With transition-state theory on optB88-vdW//r2SCAN+rVV10 (no better than guessing on published processes), we obtain for the initial uptake of MoCl5 after the inhibitor pivalic acid (100 Pa; a layer with a one-molecule gap in each cell wherever it stays) on bare Mo(110) versus amorphous SiO2 with 4.1 OH per nm² (precursor at 10 Pa) (remark: r2SCAN+rVV10 missed its lab check on sticking probabilities; first steps on ideal surfaces, not a film's selectivity; one patch of a glass that a learned potential made; the slab has a lower form; this approach missed its lab check on selectivity) an orders of magnitude by which uptake on Mo(110) is faster than on SiO2 at 250 °C of 3.2.